DFT results

optPBE-vdW gives AlB3P2Sb2 [Cmm2] (remark: doubtful: it includes the strain energy of another functional's geometry) an E$_{form}$ of 0.2 eV per atom. DFT (r2SCAN) gives Cu2GaBS4 [I-4] (+3% uniaxial strain along [100]) a lowest optical-branch frequency at the BZ center (negative for an imaginary mode) of 83.14 1/cm. DFT-PBEsol predicts that tetragonal ZnRhIrTa [I$\bar{4}$m2] has a lowest optical-branch frequency at the BZ center (negative for an imaginary mode) of 133.9 1/cm, a basal-plane resistivity due to electron-phonon scattering at 300 K of 27.92 uOhm cm, a ρ$_{ph}$(300 K) along c of 4.712 uOhm cm, a λ of 0.240 and an electronic mean free path at T = 300 K of 13.70 nm. DFT-PBEsol gives K2LuInO4 [P2/m] a θ$_D$ from elastic constants of 400.3 K. DFT-PBEsol predicts that TaTe4 [P4/mcc] (+2.25% shear strain between [110] and [001]) (remark: without LO-TO splitting) has a top zone-centre optical mode of 182 1/cm. DFT (LDA) gives YCdNS [R-3m] (remark: doubtful: it includes the strain energy of another functional's geometry) an E$_{form}$ of -1.1 eV per atom. PET-OMAD-S (machine-learned potential) gives tetragonal MgKRbH$_4$ [I4mm] (remark: without LO-TO splitting) a top zone-centre optical mode of 1152 1/cm. hybrid DFT (HSE06) gives orthorhombic Si$_4$GeSn$_3$ [Pmm2] (at 0.5 gigapascals) a volume per atom of 25 Å^3/atom. DFT (r2SCAN) predicts that rhombohedral Ga$_2$S$_3$ [R$\bar{3}$] has a calculated density of 4.176 g/cm3, a mean nearest-neighbour distance of 2.418 Å, a cell parameter a of 6.113 Å, a c-axis lattice parameter of 17.38 Å and a mean distance between the gallium site and the 6 closest atoms of 2.462 Å. When Ga2S3 (Cc) is measured, the density is 3.65 g/cm³ (298 K). DFT-PBEsol predicts that triclinic In$_3$ZnPSe$_4$ [P1] has a volume per atom of 26 Å^3/atom. DFT (r2SCAN) gives trigonal MoWNb [P3m1] a cell parameter a of 4.522 Å, a c-axis lattice parameter of 2.777 Å, a calculated density of 12.59 g/cm3 and a mean nearest-neighbour distance of 2.762 Å. PET-OMAD-S (machine-learned potential) gives trigonal Ga$_3$InP$_2$As$_2$ [P3m1] (at 4 gigapascals) a volume per atom of 22 Å^3/atom. PET-MAD-S 1.6+D3(BJ) (machine-learned potential) predicts that bixbyite In$_2$O$_3$ [Ia$\bar{3}$] ((111) plane strained biaxially by -1.5%) has a total energy per atom referenced to zero strain of 4.790 meV/atom and an average in-plane stress (tensile positive) of -4.012 GPa. DFT (r2SCAN) gives tetragonal CuYOSe [P4/nmm] (at 5 gigapascals) a lowest optical-branch frequency at the BZ center (negative for an imaginary mode) of 72.33 1/cm. r²SCAN+D3(BJ) predicts that chalcopyrite CuBSe$_2$ [I$\bar{4}$2d] ((001) plane strained biaxially by +0.5%) has a lowest optical-branch frequency at the BZ center (negative for an imaginary mode) of 76.89 1/cm, a mean high-frequency relative permittivity of 8.810 and a zero-frequency electronic refractive index (directional average) of 2.968. r²SCAN+SOC predicts that rhombohedral Au$_3$Na$_2$KP$_2$ [R$\bar{3}$m] has an E$_{form}$ of -0.5 eV per atom.